Calculated properties

## Mg<sub>4</sub>ZnO<sub>5</sub> [Immm], -2% biaxial strain in the (010) plane
PET-OMat-S (machine-learned potential) results
energy relative to the unstrained cell: 7.371 meV/atom
mean in-plane stress, positive in tension: -6.402 GPa

## tetragonal strontium hafnate [I4/mcm], +3% biaxial strain in the (001) plane
optB88-vdW results
energy relative to the unstrained cell: 21.88 meV/atom
mean in-plane stress, positive in tension: 8.434 GPa